* PtCu6Zn (space group P4/mmm, no. 123), substitutional Hg impurity at the Zn site, 1/4 substitution: PBEsol N(E) within ~0.4 eV of EF 0.294 states/eV per atom
* TiAgAl2 (space group I-4m2, no. 119), neutral Al on the Ag site, simulation box of 36 atoms: r2SCAN N(E) within ~0.4 eV of EF 0.724 states/eV per atom
* Mg3Zr4 (space group P6_3/m, no. 176): HSE03 N(E) within ~0.4 eV of EF 0.724 states/eV per atom
* Ba8RhAu4 (space group R-3m, no. 166): SOGGA N(E) within ~0.4 eV of EF 0.730 states/eV per atom
* Hf5Si3 (space group P6_3/mcm, no. 193): SCAN N(E) within ~0.4 eV of EF 0.455 states/eV per atom
* La12InSn3 (space group P4/mmm, no. 123): r2SCAN+rVV10 N(E) within ~0.4 eV of EF 1.142 states/eV per atom
* Mn7VB8 (space group Cc), far pair: SOGGA N(E) within ~0.4 eV of EF 0.700 states/eV per atom, spin polarization around the Fermi energy 25.53 %, total spin magnetic moment of the cell 22.3 Bohr magnetons, maximum local spin moment 1.757 Bohr magnetons
* NbS2 (space group Cm): LDA N(E) within ~0.4 eV of EF 0.726 states/eV per atom
* AlGeTe3, isolated sheet: N12 N(E) within ~0.4 eV of EF 0.435 states/eV per atom
* Nb2MoVS8 (space group P-6m2), Sb substituting for S (site 1 of 4), 3.12% Sb: rVV10 N(E) within ~0.4 eV of EF 0.474 states/eV per atom, spin polarization around the Fermi energy -10.42 %, total spin magnetic moment of the cell 4.109 Bohr magnetons, maximum local spin moment 0.857 Bohr magnetons
* HfZrAg (space group P4/nmm, no. 129): PBEsol N(E) within ~0.4 eV of EF 0.894 states/eV per atom
* Pt2Ni3CuAl6 (space group Cm, no. 8), substitutional Ag impurity at the Pt site (next to 8 Al, 1 Cu, 4 Ni and 1 Pt), 1/6 substitution: r2SCAN+SOC N(E) within ~0.4 eV of EF 0.288 states/eV per atom